Simulation summary

## the reaction HfCpN* → Hf(Cp)* + N* on Hf/N-terminated HfN(100)
rev-vdW-DF2 results
transition-state Hf–N bond length for the bond being broken: 3.11 angstrom
magnitude of the imaginary frequency at the transition state in the rigid-slab approximation: 10 cm⁻¹
q_ads(TS), net Bader charge: -0.89 e
ΔZPE‡ (forward): 0.00 eV